Computed values

Formula	Symmetry	measured	Method	Result
GaBO3	P6_322, #182	-	HSE06	formation energy -2.14 eV per atom
TiF4	P1, #1	TiF4 (Pnma): density 2.798 g/cm³ (293.7 K)	r2SCAN+U+rVV10	density 2.93 g/cm³; energy above competing phases 33 meV/atom